Calculated properties

- amorphous indium zinc oxide with an atomic In:Zn ratio of 2:1, O atom (neighbours Zn at 1.92 Å (which has 4 O), In at 2.05 Å (5 O), In at 2.12 Å (5 O); 2.5 Å from the defect) at an O vacancy (charge +2; the missing O was bonded to 3 In and 1 Zn; nearest metals In at 2.3 Å, In at 2.5 Å, In at 2.6 Å, In at 2.8 Å and Zn at 2.9 Å): LAK on r²SCAN geometries (remark: such values missed their lab check; a learned potential made the glass; includes a lasting rearrangement of the glass) quadrupole coupling C_Q of ¹⁷O 4.27 MHz, field-gradient asymmetry η 0.45